First-principles data

compound	symmetry	system	functional	remark	result
elemental silver	-	$\mathrm{Hg_{Ag}}$ defect, sublattice concentration 1/27	WC	doubtful	density of states within about 0.4 eV of the Fermi level 0.310 states/eV per atom
TiCrO4	Pmn21	(100) surface, 8.7 Å film	WC	-	largest spin moment on one atom 2.374 μB